Crystal  Space group  System  Theory  Remark  Result
trigonal Hf1 S6 Ta1 V1  P3m1, no. 156  +2% [1-100] uniaxial strain  PW91  -  magnetization M 0.12 μ_B/atom
Hf1 Se1 Te1  -  sheet  DFT (PBE)  doubtful  conduction band minimum below the vacuum level 4.91 eV
monoclinic Co1 Ni2 Pt3  C2/m, no. 12  +0.75% biaxial strain parallel to (001)  DFT (PBEsol)  -  volume 13.1 Å³ per atom
orthorhombic C1 Si1 Sn1 Ta1  Pmm2, no. 25  -  DFT-LDA  -  mean density of states in a window of roughly ±0.2 eV centred on EF 0.592 states/eV per atom
KLaTe2  R-3m  +3% uniaxial strain along [1-100]  HSE06@PBE  -  theoretical lowest direct bandgap 2.878 eV
orthorhombic Co1 Fe4  Fmmm, no. 69  +1% [010] uniaxial strain  DFT (PBE)  -  theoretical bandgap energy 0.00 eV
tetragonal Co3 Fe1 Ni3 Pt1  P4mm, no. 99  -  DFT (PBE)  -  volume 11.7 Å³ per atom
tetragonal Mg1 Se2 Sn1  P4mm, no. 99  pressure: 3 GPa  PBE+D3(BJ)  -  mean density of states in a window of roughly ±0.2 eV centred on EF 0.186 states/eV per atom; average band velocity magnitude at EF 5.091 10⁵ m/s
triclinic Al3 Ga1 In2 N4 P2  P1, no. 1  -  DFT (PBE)  -  unit-cell parameter a 5.663 angstrom; b 6.034 angstrom; c-axis lattice parameter 6.088 angstrom; ρ 4.548 g/cm3; average nearest-neighbor distance 2.048 angstrom; shortest bond length from Ga to its first coordination sphere 1.950 angstrom
tetragonal ordered SnS0.5Se0.5  P4/mmm, no. 123  -  DFT (PBEsol)  -  volume 25.0 Å³ per atom
gamma-LiAlO2  -  -  DFT (PBEsol)  -  electron effective mass m* 0.47 m0
tetragonal ordered Cd0.5Zn0.5Te  P-4m2, no. 115  -1% biaxial strain parallel to (001)  bond-order (force field)  -  volume 30.4 Å³ per atom
orthorhombic Ba1 Hf1 O6 Sr1 Ti1  Pmmm, no. 47  +1% biaxial strain parallel to (100)  DFT (PBE)  -  theoretical bandgap energy 2.33 eV
orthorhombic O9 Pb3 Ti2 Zr1  Cmmm, no. 65  -  LAK  doubtful: it includes the strain energy of another functional's geometry  formation energy from the elements -2.70 eV per atom
tetragonal C2 Ge1 Mn6 Sn1  P4/mmm, no. 123  -  DFT (PBEsol)  -  formation energy from the elements -0.14 eV per atom
YLuO3  P3m1  -  DFT (r2SCAN)  -  hole conductivity effective mass (directional harmonic mean) 0.965 m0